{"compound": "MgSc2Te4", "space_group": "Ama2", "method": "MACE-MPA-0 (machine-learned potential)", "lowest zone-center optical phonon frequency (negative if imaginary) [1/cm]": 27.69}